With r²SCAN on r²SCAN+rVV10 geometries, we obtain for a surface Y atom (bonded to 6 O, and to Cl of the adsorbate; 1.6 Å below the adsorbate-free surface's top heavy atom) beside the adsorbed product of the step O-H* + HfCl4 → O-HfCl3* + HCl on hydroxylated bixbyite Y2O3(111) surface with 3.1 bridging OH groups per nm² (coverage 0.52 per nm²) (remark: the product may have lower forms) a Bader effective charge of yttrium in the ground state of 2.17 e and a Bader charge of Y with the core hole (hole charge included) of 2.48 e.